Relaxed structures from a DFT study of La on Mo's site in free-standing monolayer 2H-MoSe2

They can include metastable forms and reference structures, such as a clean host or a free molecule. Learned potentials proposed many of the starting structures, and made any amorphous part.

A slab (LaMo35Se72, net moment 1 μB), relaxed in rev-vdW-DF2:
108
Lattice="19.8217 0 0 -9.9108 17.1661 0 0 0 19" pbc="T T F"
Se 0 2.259 7.737
Se -7.969 16.042 7.741
Se 7.97 16.042 7.741
Se 6.611 1.911 7.827
Se 9.911 1.912 7.824
Se 13.21 1.912 7.827
Se 4.961 4.77 7.828
Se 8.261 4.769 7.826
Se 11.56 4.77 7.826
Se 14.86 4.771 7.827
Se -1.681 4.901 7.805
Se 1.681 4.901 7.806
Se 6.612 7.626 7.824
Se 9.911 7.625 7.826
Se 13.21 7.627 7.823
Se -3.313 7.663 7.817
Se 0 7.683 7.818
Se 3.313 7.662 7.818
Se -4.932 10.467 7.817
Se -1.643 10.497 7.816
Se 1.644 10.497 7.816
Se 4.933 10.467 7.817
Se 8.26 10.481 7.827
Se 11.562 10.482 7.827
Se -6.514 13.263 7.809
Se -3.261 13.327 7.818
Se 0 13.343 7.816
Se 3.26 13.326 7.817
Se 6.513 13.261 7.809
Se -4.833 16.173 7.805
Se -1.621 16.205 7.817
Se 1.621 16.205 7.817
Se 4.833 16.174 7.806
Se 3.271 1.892 7.866
Se 16.549 1.892 7.865
Se 9.91 13.378 7.863
La 0.003 0.014 9.498
Mo 9.911 0.002 9.498
Mo 4.956 2.861 9.5
Mo 8.262 2.862 9.499
Mo 11.559 2.863 9.498
Mo 14.865 2.862 9.499
Mo -1.678 3.055 9.5
Mo 1.677 3.055 9.501
Mo 6.61 5.724 9.499
Mo 9.911 5.721 9.499
Mo 13.211 5.724 9.499
Mo -3.327 5.778 9.5
Mo 0 5.8 9.5
Mo 3.326 5.778 9.5
Mo -1.656 8.609 9.499
Mo 1.656 8.609 9.499
Mo 4.957 8.582 9.499
Mo 8.259 8.577 9.499
Mo 11.563 8.577 9.499
Mo 14.864 8.583 9.499
Mo -6.571 11.396 9.499
Mo -3.285 11.43 9.498
Mo 0 11.445 9.498
Mo 3.285 11.43 9.499
Mo 6.572 11.394 9.499
Mo 9.91 11.439 9.5
Mo -8.117 14.19 9.5
Mo 8.115 14.191 9.5
Mo -4.891 14.268 9.499
Mo -1.63 14.296 9.498
Mo 1.63 14.296 9.498
Mo 4.89 14.267 9.499
Mo -6.436 17.093 9.501
Mo 6.437 17.093 9.5
Mo -3.249 17.158 9.499
Mo 3.247 17.159 9.499
Se 3.272 1.892 11.136
Se 16.548 1.892 11.134
Se 9.91 13.377 11.138
Se 6.612 1.911 11.172
Se 9.911 1.912 11.173
Se 13.209 1.912 11.171
Se 4.962 4.771 11.172
Se 8.262 4.769 11.172
Se 11.56 4.769 11.171
Se 14.859 4.771 11.171
Se -1.682 4.901 11.195
Se 1.681 4.902 11.196
Se 6.612 7.626 11.174
Se 9.911 7.624 11.172
Se 13.21 7.626 11.174
Se -3.313 7.664 11.181
Se 0 7.684 11.18
Se 3.313 7.663 11.181
Se -4.932 10.467 11.181
Se -1.643 10.498 11.181
Se 1.643 10.497 11.181
Se 4.932 10.467 11.181
Se 8.26 10.48 11.172
Se 11.562 10.481 11.171
Se -6.513 13.262 11.191
Se -3.259 13.326 11.18
Se 0 13.343 11.18
Se 3.259 13.326 11.18
Se 6.513 13.261 11.19
Se -4.832 16.173 11.195
Se -1.621 16.204 11.18
Se 1.621 16.204 11.18
Se 4.832 16.174 11.192
Se 0 2.256 11.263
Se -7.97 16.042 11.259
Se 7.972 16.043 11.258

A slab (LaMo35Se72, charge -1, net moment 2 μB), relaxed in rev-vdW-DF2:
108
Lattice="19.8217 0 0 -9.9108 17.1661 0 0 0 19" pbc="T T F"
Se -0.001 2.27 7.72
Se -7.993 16.051 7.735
Se 7.997 16.054 7.737
Se 6.607 1.907 7.828
Se 9.911 1.908 7.827
Se 13.214 1.908 7.827
Se 4.956 4.767 7.829
Se 8.259 4.766 7.828
Se 11.562 4.766 7.828
Se 14.865 4.768 7.829
Se -1.678 4.904 7.804
Se 1.678 4.905 7.803
Se 6.609 7.624 7.827
Se 9.911 7.621 7.826
Se 13.213 7.624 7.827
Se -3.311 7.666 7.817
Se 0 7.688 7.818
Se 3.311 7.666 7.818
Se -4.931 10.47 7.815
Se -1.643 10.5 7.818
Se 1.644 10.5 7.818
Se 4.932 10.47 7.815
Se 8.256 10.476 7.829
Se 11.566 10.476 7.829
Se -6.533 13.271 7.822
Se -3.266 13.327 7.818
Se 0.001 13.343 7.818
Se 3.267 13.328 7.818
Se 6.535 13.272 7.822
Se -4.844 16.173 7.808
Se -1.624 16.201 7.819
Se 1.625 16.201 7.819
Se 4.847 16.174 7.81
Se 3.262 1.889 7.871
Se 16.556 1.891 7.869
Se 9.911 13.35 7.852
La 0.004 0.045 9.501
Mo 4.952 2.857 9.499
Mo 8.259 2.859 9.499
Mo 11.562 2.859 9.499
Mo 14.868 2.858 9.499
Mo -1.675 3.062 9.499
Mo 1.672 3.065 9.499
Mo 6.607 5.72 9.499
Mo 9.911 5.717 9.499
Mo 13.214 5.721 9.499
Mo -3.323 5.784 9.499
Mo 0 5.808 9.499
Mo 3.322 5.783 9.499
Mo -4.953 8.586 9.499
Mo -1.655 8.613 9.499
Mo 1.655 8.613 9.499
Mo 4.954 8.586 9.499
Mo 8.259 8.571 9.499
Mo 11.563 8.571 9.499
Mo -6.566 11.39 9.499
Mo -3.286 11.431 9.499
Mo 0.001 11.447 9.499
Mo 3.287 11.432 9.499
Mo 6.567 11.391 9.499
Mo 9.911 11.429 9.499
Mo -8.162 14.201 9.5
Mo 8.164 14.204 9.5
Mo -4.892 14.269 9.499
Mo -1.632 14.293 9.499
Mo 1.633 14.294 9.499
Mo 4.894 14.27 9.499
Mo -6.458 17.081 9.499
Mo 6.462 17.086 9.499
Mo -3.251 17.155 9.499
Mo 0 17.162 9.499
Mo 3.251 17.156 9.499
Se 3.262 1.889 11.128
Se 16.556 1.891 11.129
Se 9.911 13.349 11.147
Se 6.607 1.907 11.171
Se 9.911 1.908 11.171
Se 13.214 1.908 11.171
Se 4.956 4.767 11.169
Se 8.259 4.766 11.17
Se 11.562 4.766 11.17
Se 14.865 4.768 11.169
Se -1.679 4.905 11.194
Se 1.678 4.906 11.195
Se 6.609 7.624 11.171
Se 9.911 7.621 11.172
Se 13.213 7.624 11.172
Se -3.311 7.666 11.181
Se 0 7.688 11.18
Se 3.311 7.666 11.18
Se -4.931 10.47 11.183
Se -1.643 10.5 11.18
Se 1.644 10.5 11.18
Se 4.932 10.47 11.183
Se 8.256 10.476 11.169
Se 11.566 10.476 11.169
Se -6.533 13.27 11.177
Se -3.265 13.327 11.18
Se 0.001 13.343 11.18
Se 3.267 13.328 11.18
Se 6.535 13.272 11.176
Se -4.843 16.172 11.19
Se -1.624 16.201 11.179
Se 1.625 16.201 11.179
Se 4.846 16.174 11.189
Se -0.001 2.271 11.28
Se -7.991 16.05 11.265
Se 7.995 16.053 11.263

A slab (LaMo35Se72, charge -2, net moment 1 μB), relaxed in rev-vdW-DF2:
108
Lattice="19.8217 0 0 -9.9108 17.1661 0 0 0 19" pbc="T T F"
Se 0.001 2.227 7.731
Se -7.982 16.052 7.73
Se 7.983 16.052 7.731
Se 6.613 1.906 7.832
Se 9.911 1.907 7.83
Se 13.21 1.906 7.832
Se 4.958 4.773 7.832
Se 8.261 4.769 7.83
Se 11.562 4.769 7.83
Se 14.865 4.773 7.832
Se -1.678 4.881 7.818
Se 1.679 4.881 7.818
Se 6.608 7.629 7.83
Se 9.911 7.628 7.83
Se 13.215 7.629 7.83
Se -3.306 7.663 7.818
Se 0.001 7.676 7.819
Se 3.307 7.663 7.818
Se -4.927 10.471 7.818
Se -1.642 10.496 7.82
Se 1.643 10.496 7.82
Se 4.928 10.471 7.818
Se 8.257 10.486 7.832
Se 11.566 10.486 7.832
Se -6.522 13.272 7.818
Se -3.262 13.327 7.819
Se 0.001 13.34 7.82
Se 3.263 13.327 7.819
Se 6.523 13.272 7.818
Se -4.844 16.178 7.818
Se -1.621 16.198 7.818
Se 1.622 16.198 7.818
Se 4.845 16.179 7.818
Se 3.286 1.896 7.865
Se 16.537 1.896 7.865
Se 9.911 13.372 7.865
La 0 0 9.499
Mo 4.959 2.862 9.501
Mo 8.263 2.862 9.501
Mo 11.56 2.862 9.501
Mo 14.864 2.862 9.501
Mo -1.674 3.017 9.5
Mo 1.675 3.017 9.5
Mo 6.61 5.724 9.501
Mo 9.911 5.722 9.5
Mo 13.213 5.724 9.501
Mo -3.322 5.786 9.501
Mo 0 5.799 9.501
Mo 3.323 5.786 9.501
Mo -4.947 8.587 9.501
Mo -1.652 8.608 9.501
Mo 1.653 8.608 9.5
Mo 4.948 8.587 9.501
Mo 8.259 8.579 9.501
Mo 11.564 8.579 9.501
Mo -6.561 11.395 9.501
Mo -3.281 11.431 9.501
Mo 0.001 11.444 9.5
Mo 3.283 11.431 9.5
Mo 6.562 11.395 9.501
Mo 9.911 11.44 9.501
Mo -8.135 14.207 9.5
Mo 8.136 14.207 9.5
Mo -4.888 14.266 9.501
Mo -1.629 14.292 9.501
Mo 1.63 14.293 9.5
Mo 4.889 14.266 9.501
Mo -6.46 17.108 9.5
Mo 6.461 17.108 9.5
Mo -3.238 17.15 9.501
Mo 0.001 17.157 9.501
Mo 3.239 17.15 9.501
Se 3.285 1.896 11.136
Se 16.537 1.896 11.136
Se 9.911 13.373 11.136
Se 6.613 1.906 11.17
Se 9.911 1.907 11.171
Se 13.21 1.906 11.17
Se 4.958 4.773 11.17
Se 8.261 4.769 11.171
Se 11.562 4.769 11.171
Se 14.865 4.773 11.17
Se -1.677 4.88 11.184
Se 1.679 4.881 11.183
Se 6.608 7.629 11.171
Se 9.911 7.628 11.171
Se 13.215 7.629 11.171
Se -3.306 7.663 11.184
Se 0.001 7.677 11.182
Se 3.307 7.663 11.183
Se -4.927 10.471 11.184
Se -1.641 10.496 11.181
Se 1.643 10.496 11.181
Se 4.928 10.471 11.183
Se 8.257 10.486 11.17
Se 11.566 10.486 11.169
Se -6.523 13.272 11.183
Se -3.262 13.327 11.182
Se 0.001 13.34 11.181
Se 3.263 13.327 11.182
Se 6.523 13.272 11.183
Se -4.844 16.178 11.184
Se -1.621 16.198 11.183
Se 1.622 16.198 11.184
Se 4.846 16.179 11.183
Se 0.001 2.226 11.269
Se -7.983 16.053 11.269
Se 7.984 16.052 11.27
